Simulation summary

ZrRhGa intermetallic (P-62m), (10-11) surface by r2SCAN → surface energy per unit area 1.79 J m-2
Zr₃Ti₂CuBi₃ intermetallic (P6₃/mcm), (11-20) surface by r2SCAN+rVV10 → surface energy per unit area 1.40 J m-2
TiSi₂O₆(110) surface (C2/c) by r2SCAN → surface energy per unit area 0.74 J m-2
Y₂MgNi₁₆ intermetallic (R3m), (21-31) surface by r2SCAN → surface energy per unit area 2.10 J m-2
In₅P₃S₃(001) surface (Cm) by r2SCAN+rVV10 (remark: may be polar) → surface energy per unit area 0.80 J m-2
silver aluminum telluride (AgAlTe₂) (I-42d), (102) surface by r2SCAN → surface energy per unit area 0.37 J m-2
ZrAuGa intermetallic (P-6m2), (10-12) surface by r2SCAN → surface energy per unit area 1.59 J m-2
manganese nickel germanide MnNi₃Ge₂ (P2₁/m), (101) surface by r2SCAN → surface energy per unit area 1.23 J m-2